First-principles data

Calculations on the H penetration TS at NiSi2(111) (Si-terminated) (2.0 H atoms per nm², between the lowest-energy surface and subsurface (depth ≤ 2.58 Å) sites) with rev-vdW-DF2 yield a vibrational frequency of H in the fixed host (lower of two modes across the path) of 706 cm⁻¹ and a vibrational frequency of H in the fixed host (higher of two modes across the path) of 1396 cm⁻¹.
Calculations on an extra H atom in amorphous Pd78Cu6Si16 (in one cell, at the most stable site, with nearby atoms Pd 1.81, Pd 1.81, Pd 1.87, Pd 1.87 Å away) with DFT-r2SCAN (remark: a learned potential made the glass) yield a vibrational frequency of H in the fixed host (lowest of three modes) of 640 cm⁻¹, a vibrational frequency of H in the fixed host (middle of three modes) of 744 cm⁻¹ and a vibrational frequency of H in the fixed host (highest of three modes) of 924 cm⁻¹.